Simulation summary

Compound; Symmetry; Functional; Remark; ΔH_f [eV per atom]
Y4AlSb5; I4/m; PBEsol; -; -0.84
Au4Pd4Ge; I4/mmm; HSE06; -; -0.18
BaPtIrSi2; I-4m2; PBEsol; -; -0.80
Rh2CuGe; Fm-3m; RPA@r2SCAN; -; -0.40
C7H4I2Se; P21/m; MS-PBEl; doubtful: it includes the strain energy of another functional's geometry; 0.23
RbCdInCl6; P312; PET-MAD-S 1.6+D3(BJ) (machine-learned potential); -; -1.66
CdTlSbS; R3m; PBEsol; -; -0.11
LiTiHf2O6; I4/m; MS2; doubtful: it includes the strain energy of another functional's geometry; -2.79
YCu3P2; P-3m1; PET-OMat-S (machine-learned potential); -; -0.57
Ir3B2; Imma; r²SCAN; -; -0.23
NaCdF3; R3c; HSE06; -; -2.53
ZnIr2Ge; Fm-3m; PET-OMat-S (machine-learned potential); -; -0.18